Calculated properties

## tetragonal Ta2TiC3 [I4/mmm]
PET-OMAD-S (machine-learned potential) results
bulk modulus: 291 GPa

## tetragonal B4P2AsSb [P-4m2]
GGA-PBEsol results
bulk modulus: 143 GPa

## monoclinic Ba2CdO3 [C2/c]
MACE-MPA-0 (machine-learned potential) results
bulk modulus: 54 GPa

## tetragonal ScRhCu2 [P4/mmm]
GGA-PBEsol results
bulk modulus: 156 GPa